Calculated properties

ordered Hf<sub>0.5</sub>Zr<sub>0.5</sub>O<sub>2</sub> in No. 7, F<sub>O</sub>-Al<sub>Zr</sub>, polar orthorhombic phase, Hf and Zr in alternate (001) planes, charge -1, spin 1/2, on the O site with 1 Hf and 2 Zr at a mean 2.11 Å, about C1 symmetry, nucleus: Zr with 7 O at 2.06 to 2.29 Å, 3.49 Å from the atom with the most spin by hybrid DFT (HSE06) (remark: hardly checked against measurements for such a metal; much of the isotropic part may be the PAW potential's error; the isotropic part is numerically unsure by about 3 MHz; the orbital term is left out, and may be large; the isotropic part lacks core polarization) → ⁹¹Zr isotropic hyperfine coupling constant 9.95 MHz
monoclinic ZrO2 in P21/c, C on O's site next to Y on Zr's site, charge 0, spin 1/2, on the O site with 3 Zr at a mean 2.09 Å, about C1 symmetry, nucleus: Zr with 7 O at 2.04 to 2.28 Å, 3.17 Å from the atom with the most spin by DD-PBE0 on HSE06 geometries (remark: the isotropic part is numerically unsure by about 3 MHz; the isotropic part lacks core polarization) → ⁹¹Zr isotropic hyperfine coupling constant -16.5 MHz